DFT results

ωB97M-V/SMD//B3LYP-D4 predicts that the first transition state in the aqueous oxidation of the Ga-Sb bond of Ga(OH)2(H2O)-SbH2 (a cluster model of GaSb) by H2O2 (3 further explicit waters, etchant at 1 mol/L, multistep oxidation; at this point: Ga-O forms and H transfer) has a Ga(central)–Sb(leaving) Wiberg index of 1.01, a charge of the central Ga in Knizia's intrinsic atomic orbital scheme of 0.94 e, a net atomic charge of the leaving Sb from IAO population analysis of 0.18 e and a Wiberg bond index (WBI) for the incipient Ga–O bond of 0.24.